First-principles data

| compound | space group | method | calculated minimum direct energy gap [eV] |
|---|---|---|---|
| Pb2GeI6 | R-3m | rVV10 | 1.640 |